Computed values

bare Rh(111) surface, surface Rh atom (bonded to 9 Rh, and to C of the adsorbate; 0.1 Å above the adsorbate-free surface's top heavy atom; one of 6 alike) beside the adsorbed product of the step Co(C5H5)(CO)* → Co(C5H5)* + CO* (earlier: CoCp(CO)2 dissociates at its bond to CO), surface coverage 1.01 nm⁻² | r2SCAN on r2SCAN+rVV10 geometries (remark: may be in another magnetic state; the product may have lower forms) | ground-state QTAIM charge of Rh: 0.04 e | QTAIM charge of Rh in the presence of the core hole, including the hole's charge: -0.09 e | initial-state Rh 3d5/2 CLS range over like atoms (max − min): 0.06 eV
MoN (Pnma), Rh migration by the vacancy mechanism, on Mo's site, paired with a vacancy of Mo, axes b < c < a | r²SCAN | Bader charge of Rh in the lowest-energy configuration: 0.66 e | local magnetic moment on Rh in the most stable configuration: 0 Bohr magnetons | relaxation volume in the lowest-energy state: -4.6 Å^3 | shortest Rh–N interatomic distance in the most stable configuration: 2.05 Å
Rh interstitial in a-AlN, net charge +1, mean of per-cell minimum-energy sites | r²SCAN (remark: a learned potential made the glass) | Bader charge on the Rh atom: -0.18 e | net spin moment: 0.0 Bohr magnetons
an extra Rh atom in amorphous As2Se3, charge +1, mean over cells' lowest sites | r²SCAN (remark: a learned potential made the glass; the guest binds to a flaw of the glass in some cells) | Bader charge on the Rh atom: 0.18 e | net spin moment: 0.0 Bohr magnetons
Ni3Si (Pm-3m), Rh on Ni's site | r²SCAN | Bader charge on Rh: -0.67 e | μ(Rh): 0.05 Bohr magnetons | defect relaxation volume: 4.7 Å^3 | minimum Rh-Si distance: 2.47 Å | minimum Rh-Ni distance: 2.51 Å
platinum (#225), substitutional Rh solute on the Pt site at a coherent (111) twin boundary | r²SCAN | net atomic charge of Rh from Bader analysis, site nearest the fault plane: 0.30 e | nearest-neighbor distance of Rh on the site nearest the fault plane: 2.771 Å | QTAIM charge of Rh at a site remote from the fault: 0.30 e | shortest bond length of Rh in the bulk-like region away from the fault: 2.766 Å | relaxation volume Ω_rel in the bulk-like region distant from the fault: -1.3 Å^3
dinickel silicide (#62), Ni-site Rh (Rh_{Ni}), energetically preferred site among the inequivalent ones | r²SCAN | Bader charge on Rh: -0.73 e | μ(Rh): 0 Bohr magnetons | defect relaxation volume: 4.3 Å^3 | minimum Rh-Si distance: 2.37 Å | minimum Rh-Ni distance: 2.60 Å
diniobium nitride (#162), Rh diffusion by exchange with a vacancy, substitutional on the Nb site, paired with V_Nb | r²SCAN | Bader charge of Rh in the lowest-energy configuration: -0.32 e | local magnetic moment on Rh in the most stable configuration: 0 Bohr magnetons | relaxation volume in the lowest-energy state: -6.3 Å^3 | shortest Rh–N interatomic distance in the most stable configuration: 2.09 Å